Within LC-ωPBE-D3(BJ)/SMD//B3LYP-D4, wet-etch cleavage of the Si-O bond of Si(CH2SiH3)(OH)2-OSiH3 by HF2⁻ in water (cluster stand-in for a low-k film or silane monolayer) (with 3 extra explicit water molecules and 1 M etchant, via an associative route) (remark: this method missed its lab check) is found to have a free energy of the Si–F bond-forming transition state TS1 relative to the isolated reactants at 25 °C of 63.5 kJ/mol, a ΔG_IM relative to the sum of the isolated reactants (adduct intermediate, T = 25 °C) of 48.3 kJ/mol and a G_rel of transition state 2 (H transfer and Si–O bond rupture, 25 °C, zero at the isolated reactants) of 64.2 kJ/mol.
Within r2SCAN-D4/SMD//B3LYP-D4, the aqueous cleavage of the Ge-Ge bond of Ge(OGeH3)2(GeH3)-GeH3 (a cluster model of germanium under its native oxide) by F⁻ (extra explicit H2O: 3, etchant: 1 mol/L, pathway: direct, no adduct) (remark: this method missed its lab check; no saddle was found, so a constrained structure stands in for it) is found to have a free energy of activation for step 1 (Ge-Ge bond rupture with Ge-F bond formation) relative to the separate reactants at 25 °C of 110.2 kJ/mol.
Within ωB97M-V/SMD//B3LYP-D4, Si–Ge bond cleavage in SiH(GeH3)(OH)-GeH3 (a cluster model of SiGe) by aqueous F⁻ in the presence of NH4⁺ (with 3 extra water molecules treated explicitly, 1 mol L⁻¹ preassembled etchant, via an associative pathway) (remark: this method missed its lab check; no saddle was found, so a constrained structure stands in for it) is found to have a free energy of the Si–F bond-forming transition state TS1 relative to the isolated reactants at 25 °C of 29.9 kJ/mol.
Within ωB97M-V/C-PCM//B3LYP-D4, NH2OH-induced Ga-O bond rupture in the Ga(OH)2(H2O)-OGa(OH)2(H2O) cluster model of Ga2O3 in aqueous media with the reagent's O as the donor atom (3 additional explicit water molecules, 1 M etchant, pathway in which the metal first binds the incoming group) (remark: this method missed its lab check; includes the metal's uptake of water; the metal may hold too few waters; forms with a further bridge, which can be much lower, were left out) is found to have a free energy of TS1 (Ga–O formation with H transfer) relative to the isolated reactants at 25 °C of -0.6 kJ/mol, a ΔG(separated reactants → intermediate) at 25 °C, with the bond still intact and a new ligand other than water on the metal of -23.7 kJ/mol and a Gibbs free energy change ΔG on going from the separated reactants to the second TS (Ga–O scission) at 25 °C of 3.3 kJ/mol.